## CrTa2O5N (Cmmm)
r²SCAN+U results
electron effective mass m*: 0.96 m_0

## Al₄CdP₄Se (R3m, no. 160)
r2SCAN results
bulk modulus B_0: 82 GPa

## Cl₂FKPd (P4/mmm, no. 123)
r2SCAN results
calculated band gap: 0.76 eV

## O₄Rb₂Te (Ama2, no. 40)
r²SCAN shifted to the HSE06 gap results
refractive index for 589 nm light polarised parallel to the a-axis: 1.63
refractive index along the b axis at 589 nm: 1.64
n_c(589 nm): 1.64

## YRhIrB2 (I-4m2)
r2SCAN results
mean Y Bader volume: 14.2 Å³
mean Rh Bader volume: 16.1 Å³
mean Ir Bader volume: 18.6 Å³
mean B Bader volume: 10.3 Å³

## ordered BaAu₂Ge₀.₅Si₁.₅ (P4̄m2, no. 115)
r2SCAN results
interband contribution to ε_2 at 0.5 eV: 63
interband contribution to ε_2 at 0.75 eV: 32
interband contribution to ε_2 at 1 eV: 21
interband contribution to ε_2 at 1.25 eV: 18
interband contribution to ε_2 at 1.5 eV: 18
interband contribution to ε_2 at 2 eV: 13

## NbRu₅Si₂Zr₂ (P4/mbm, no. 127)
r2SCAN results
intensity reflection coefficient at 450 nm: 56 %
intensity reflection coefficient at 550 nm: 55 %
intensity reflection coefficient at 633 nm: 54 %
intensity reflection coefficient at 650 nm: 54 %

## AsLa₅Si₂ (I4/mcm, no. 140)
r2SCAN results
La 5d PDOS at E_F (states/eV/La atom): 0.82
La 4f PDOS at E_F (states/eV/La atom): 0.089
Si 3p PDOS at E_F (states/eV/Si atom): 0.14
As 4s PDOS at E_F (states/eV/As atom): 0.022
As 4p PDOS at E_F (states/eV/As atom): 0.14

## C₁₁H₁₇CoNO₇S₂ (C2/c, no. 15)
r²SCAN+rVV10 results
valence band edge splitting ΔE_v between spin channels: 0.54 eV
width of the fully spin-polarized energy window above the CBM: 0.21 eV

## Cu₂F₈GdK (I422, no. 97)
HSE06 results
calculated smallest direct gap: 5.62 eV

## Al₅Rh₆Si (Immm, no. 71)
r2SCAN results
width of the photon-energy range with hyperbolic dispersion: 0.00 eV
⟨ε_2^inter⟩ (800–2500 nm): 19

## Sc2Cr4Co3C3 (C2/c)
r2SCAN results
mean Sc Bader volume: 9.9 Å³
mean Cr Bader volume: 9.8 Å³
mean Co Bader volume: 15.9 Å³
mean C Bader volume: 10.6 Å³

## Co₃Fe₂ (C2/m, no. 12)
r2SCAN results
wavelength of the dip in R(λ): 460 nm
reflectivity at the dip wavelength: 51 %

## Ce₅NO₄ (I4/m, no. 87)
r2SCAN results
E_f: -2.83 eV atom⁻¹

## Cu₆InY₁₂ (Im3̄, no. 204)
r2SCAN results
shear modulus: 30.8 GPa
modulus of elasticity in tension: 78.5 GPa
ν: 0.28
calculated density: 5.37 g/cm3
bulk modulus under hydrostatic loading: 58.6 GPa
universal elastic anisotropy index: 0.01

## InSb₉Sr₁₁ (Iba2, no. 45)
r²SCAN+rVV10 results
avg. Bader charge (Sr): 1.38 e
avg. Bader charge (In): 0.16 e
avg. Bader charge (Sb): -1.70 e